amorphous Sn75Ge17In8 oxide; r2SCAN with HSE06's shift (remark: a learned potential made the glass); refractive index at 633 nm 2.048
melt-quenched amorphous Ge–As–S (21 at.% Ge, 21 at.% As and 58 at.% S); DFT-r2SCAN (remark: a learned potential made the glass); static dielectric constant 7.92
amorphous Ga89Sn11 oxide; DFT-r2SCAN (remark: a learned potential made the glass); static dielectric constant 11.7
melt-quenched amorphous Ge–Si–Te–Se (22 at.% Ge, 20 at.% Si, 51 at.% Te and 7 at.% Se); DFT-r2SCAN (remark: a learned potential made the glass); static dielectric constant 14.4
melt-quenched amorphous zirconium hafnium silicon oxide (Hf/(Zr+Hf+Si) = 0.3, Si/(Zr+Hf+Si) = 0.3); DFT-r2SCAN (remark: a learned potential made the glass); static dielectric constant 14.8
melt-quenched amorphous As–Se–S (26 at.% As, 43 at.% Se and 31 at.% S); r2SCAN with HSE06's shift (remark: a learned potential made the glass); refractive index at 1550 nm 2.582
melt-quenched amorphous Si0.72Li0.28Ox; r2SCAN+rVV10 (remark: a learned potential made the glass); density 2.263 g/cm³; Young's modulus 61.5 GPa; mean coordination of the cations 3.90; mean bond length 1.717 Å; formation energy -2.87 eV/atom
melt-quenched amorphous indium gallium zinc oxide (In0.39Ga0.35Zn0.26O1.37); r2SCAN+rVV10 (remark: a learned potential made the glass); density 6.090 g/cm³; Young's modulus 105 GPa; mean coordination of the cations 4.92; mean bond length 2.033 Å; formation energy -1.80 eV/atom
melt-quenched amorphous Ca0.38B0.37Si0.25Ox; r2SCAN+rVV10 (remark: a learned potential made the glass); density 2.602 g/cm³; Young's modulus 62.6 GPa; mean coordination of the cations 4.52; mean bond length 1.966 Å; formation energy -3.00 eV/atom
amorphous Ti44Hf32Y24 oxide; DFT-r2SCAN (remark: a learned potential made the glass); static dielectric constant 23.3
melt-quenched amorphous As–Sb–Se (17 at.% As, 20 at.% Sb and 63 at.% Se); r2SCAN+rVV10 (remark: a learned potential made the glass); density 4.841 g/cm³; Young's modulus 18.1 GPa; mean bond length 2.544 Å; formation energy -0.101 eV/atom
melt-quenched amorphous Ge–Sb–Se–S (40 at.% Ge, 16 at.% Sb, 21 at.% Se and 23 at.% S); DFT-r2SCAN (remark: a learned potential made the glass); static dielectric constant 20.7
melt-quenched amorphous Al-Si-O-N (cation ratio Al:Si = 63:37, N/(N+O) = 0.32); r2SCAN with HSE06's shift (remark: a learned potential made the glass); calculated Tauc gap 5.07 eV; refractive index at 633 nm 1.765
amorphous Bi45Hf6Si5Te44 oxide; r2SCAN with HSE06's shift (remark: a learned potential made the glass); calculated Tauc gap 3.55 eV; refractive index at 633 nm 2.244
amorphous Ge39As24Se37; r2SCAN+rVV10 (remark: a learned potential made the glass); density 4.802 g/cm³; Young's modulus 35.6 GPa; mean coordination 3.03; mean bond length 2.456 Å; formation energy -0.0602 eV/atom
melt-quenched amorphous Si0.54Zn0.34P0.12Ox; DFT-r2SCAN (remark: a learned potential made the glass); static dielectric constant 5.42